Simulation summary

formula	symmetry	theory	result
Ba2NiO3	Immm	r2SCAN+U	D_calc 6.38 g/cm³
Be3Te2I2	P-4m2	r2SCAN+rVV10	D_calc 4.83 g/cm³; formation energy with respect to competing phases 14 meV per atom; crystal binding energy relative to isolated atoms 3.32 eV atom⁻¹
CsAu2Ge2	Cmcm	DFT (PBE)	D_calc 7.51 g/cm³; formation energy with respect to competing phases 18 meV per atom; crystal binding energy relative to isolated atoms 3.06 eV atom⁻¹; DOS(EF) 0.28 per eV per atom
Ni5Al3Si7	Cmmm	r2SCAN meta-GGA	D_calc 4.76 g/cm³; formation energy with respect to competing phases 38 meV per atom; crystal binding energy relative to isolated atoms 4.90 eV atom⁻¹; DOS(EF) 0.15 per eV per atom
La3Rh4Si4	I4/mmm	r2SCAN meta-GGA	D_calc 7.16 g/cm³; crystal binding energy relative to isolated atoms 5.80 eV atom⁻¹
KTh4As5	R-3m	r2SCAN meta-GGA	D_calc 7.62 g/cm³; formation energy with respect to competing phases -1 meV per atom; crystal binding energy relative to isolated atoms 5.33 eV atom⁻¹; DOS(EF) 0.32 per eV per atom